InGaZnO4 in the amorphous state, O atom (bonded to 2 Ga and 1 Zn; 2.82 Å from the defect) (the lower in coupling of 2 such) at an O vacancy holding one H (charge -1; as H on metal; the missing O was bonded to 2 Ga and 1 Zn; nearest metals Ga at 1.6 Å, Zn at 1.6 Å, Ga at 1.9 Å, Zn at 3.6 Å and Ga at 3.8 Å); LAK on r2SCAN geometries (remark: such values missed their lab check; a learned potential made the glass; metals trap two of the electrons, and in HSE06 such forms are almost never as stable as charge +1; includes a lasting rearrangement of the glass; the sign means little, as η is near 1); oxygen-17 quadrupolar coupling C_Q -3.21 MHz